Simulation summary

GaIn3Sb2N2 (Pm, #6) by r2SCAN (remark: doubtful: it includes the strain energy of another functional's geometry) -> energy of mixing from In3GaN4 and In3GaSb4 in the Pm structure 218.6 meV/atom